Cu3Sc3GeSi2 (space group P-62m, hexagonal) by r2SCAN => ΔEf -0.7 eV/atom
Ti2Te3 (space group C2/m, monoclinic) by r2SCAN => ΔEf -0.8 eV/atom
Rh7Y2P4 (space group Pmn21, orthorhombic) by r2SCAN => ΔEf -1.1 eV/atom
TaTl2Cl4F2 (space group C2/m, monoclinic) by r2SCAN+rVV10 => ΔEf -1.9 eV/atom
SnZrLa (space group I4/mmm, tetragonal) by r2SCAN => ΔEf -0.7 eV/atom
SrCo3O(PO4)3 (space group P21/m) by r2SCAN+U => ΔEf -2.1 eV/atom
FeTiTe2 (space group Pmna) by r2SCAN+rVV10 => ΔEf -0.5 eV/atom
SrAgScTe3 (space group C2/m) by r2SCAN+rVV10 => ΔEf -1.3 eV/atom